Computed values

RuCd2 [I4/mcm], on the lattice of RuSn2 | r2SCAN meta-GGA | mean distance to the nearest neighbour 2.703 Å | mean distance from the Cd site to its 15 nearest neighbours 3.278 Å
Br6 Cs2 Hf1 [Fm3̄m, no. 225], fixed Cs₂HfI₆ cell | HSE06 hybrid DFT | mean distance to the nearest neighbour 2.975 Å | mean distance from the Br site to its first shell of neighbours 2.617 Å
Ge1 Si1 W1 [P3₂12, no. 153], fixed TaSiGe cell | r2SCAN meta-GGA | mean distance to the nearest neighbour 2.619 Å | mean distance from the W site to its 10 nearest neighbours 2.740 Å
Al1 P1 Si1 [P3m1, no. 156], uniaxially strained by -4.5% along [0001], zero transverse strain | r2SCAN meta-GGA | mean distance to the nearest neighbour 2.291 Å | shortest distance from Al to its first shell of neighbours 2.291 Å | longest distance from Al to its first shell of neighbours 2.395 Å
Bi1 Br3 Cl3 Cs1 Hg1 [P1, no. 1], fixed RbHgBiBr₃Cl₃ cell | r2SCAN meta-GGA (remark: doubtful: two programs disagree under PBEsol) | mean distance to the nearest neighbour 2.726 Å
Cd1 Li1 P1 S4 [I4̄, no. 82], fixed LiCdPSe₄ cell | r2SCAN meta-GGA | mean distance to the nearest neighbour 2.224 Å | mean distance from the S site to its first shell of neighbours 2.066 Å
M'-GdTaO₄, [010], [100] shear strain component = +1.5% | DFT (PBEsol) | mean distance to the nearest neighbour 1.981 Å | shortest distance from Gd to its first shell of neighbours 2.306 Å | longest distance from Gd to its first shell of neighbours 2.529 Å
Cs1 S2 Sc1 [P6₃/mmc, no. 194], uniaxially strained by -4.5% along [11̄00], zero transverse strain | HSE06 hybrid DFT | mean distance to the nearest neighbour 2.768 Å | shortest distance from S to its first shell of neighbours 2.568 Å | longest distance from S to its first shell of neighbours 2.612 Å
ordered LiSe₀.₇₅S₀.₂₅ [P3m1, no. 156], [0001], [112̄0] shear strain component = +5.4% | HSE06 hybrid DFT | mean distance to the nearest neighbour 2.469 Å | shortest distance from Li to its first shell of neighbours 2.480 Å | longest distance from Li to its first shell of neighbours 2.979 Å
WMoS3Se [P3m1], +3.6% uniaxial strain along [0001], other dimensions held | r2SCAN+D3(BJ) | mean distance to the nearest neighbour 2.428 Å | shortest distance from Se to its first shell of neighbours 2.522 Å | longest distance from Se to its first shell of neighbours 2.522 Å
Ca4Bi2O [I4/mmm], +4.5% shear strain between [100] and [001] | r2SCAN meta-GGA | mean distance to the nearest neighbour 2.712 Å | shortest distance from Bi to its first shell of neighbours 3.250 Å | longest distance from Bi to its first shell of neighbours 3.379 Å
Cl3 Cs2 K1 [P3̄m1, no. 164], fixed Cs₂KBr₃ cell | HSE06 hybrid DFT | mean distance to the nearest neighbour 3.531 Å | mean distance from the Cl site to its 6 nearest neighbours 3.563 Å